At the r2SCAN+SOC level, a F_i⁰ center in F6NbZn [No. 149] (24-atom cell, from the pure elements) (remark: doubtful: it includes the strain energy of another functional's geometry) shows an E_f of -3.82 eV.

At the DFT-PBEsol level, a V_Zr⁰ center in Al3Cu2PtZr3 [No. 157] (27-atom cell, from the pure elements) shows an E_f of 3.84 eV.

According to hybrid DFT (HSE06), a Mg_i⁰ center in MgZr3 [No. 59] (32-atom cell, Mg-rich) (remark: doubtful: it includes the strain energy of another functional's geometry) has an E_f of 3.26 eV.

According to AM05, a neutral Pd interstitial in PtPd3In4 [R3] (32-atom cell, from the pure elements) (remark: doubtful: it includes the strain energy of another functional's geometry) has an E_f of 1.87 eV.

According to r2SCAN+D3(BJ), a V_Pt⁰ center (site 2 of 2) in Pt4S10Ti [No. 164] (45-atom cell, from the pure elements) has an E_f of 4.89 eV.

At the DFT (r2SCAN) level, a Ge_Co⁰ center (next to 8 Co, 2 Ge and 3 Si) in ordered Co2Si0.5Ge0.5 [No. 26] (24-atom cell, from the pure elements) shows an E_f of 1.73 eV.

According to PET-OMat-S (machine-learned potential), an Ag_Rb⁰ center in AgCl6CoRb2 [No. 225] (40-atom cell, from the pure elements) has an E_f of 3.77 eV.

At the PET-OMAD-S (machine-learned potential) level, a neutral Cu vacancy in Rh3CuAl4 [Pmmm] (32-atom cell, from the pure elements) shows an E_f of 0.37 eV.

According to hybrid DFT (HSE06), a V_Pt⁰ center (site 4 of 4) in CuPt8Y3 [No. 1] (36-atom cell, from the pure elements) (remark: doubtful: it includes the strain energy of another functional's geometry) has an E_f of 2.19 eV.

According to DFT-PBEsol, a Ca_i⁰ center in Ca2N4SnZr [No. 10] (32-atom cell, from the pure elements) has an E_f of 5.97 eV.

At the SevenNet-l3i5 (machine-learned potential) level, a V_Ti⁰ center (site 1 of 3) in N6NbTi3Zr2 [No. 25] (48-atom cell, from the pure elements) shows an E_f of 2.64 eV.

At the r2SCAN+D3(BJ)-ATM level, a neutral V-on-Ti antisite (site 4 of 4) in ZrTi4VN6 [P1] (36-atom cell, from the pure elements) (remark: doubtful: it includes the strain energy of another functional's geometry) shows an E_f of 1.46 eV.

According to DFT-PBEsol, a V_Al⁰ center (next to 5 Ni and 3 Ru) in Al3Ni2Ru [No. 164] (36-atom cell, from the pure elements) has an E_f of 2.78 eV.

At the rev-vdW-DF2 level, a Se_i⁰ center in Hf3Se4Te2 [No. 12] (27-atom cell, from the pure elements) (remark: doubtful: it includes the strain energy of another functional's geometry) shows an E_f of 1.62 eV.

According to hybrid DFT (HSE06), a V_Zr⁰ center (8-fold site) in Pb3TeZr5 [No. 193] (36-atom cell, from the pure elements) (remark: doubtful: it includes the strain energy of another functional's geometry) has an E_f of 2.70 eV.

According to DFT-PBEsol, a V_Fe⁰ center (site 4 of 6) in Fe14MnZn [No. 65] (32-atom cell, from the pure elements) has an E_f of 2.58 eV.